When cubic palladium dihydride (PdH2) in Fm-3m is calculated with r2SCAN, the formation energy per atom is 0.05 eV atom⁻¹.